ScHfTa2C4 (space group P2/m); r2SCAN; Sc 3d PDOS at EF (states/eV/Sc atom): 0.15; Hf 5d PDOS at EF (states/eV/Hf atom): 0.19; Ta 5d PDOS at EF (states/eV/Ta atom): 0.27; C 2p PDOS at EF (states/eV/C atom): 0.14
Sc6InGa5 (space group Immm); r2SCAN; Sc 3d PDOS at EF (states/eV/Sc atom): 0.64; In 5s PDOS at EF (states/eV/In atom): 0.038; In 5p PDOS at EF (states/eV/In atom): 0.12; Ga 4s PDOS at EF (states/eV/Ga atom): 0.044; Ga 4p PDOS at EF (states/eV/Ga atom): 0.14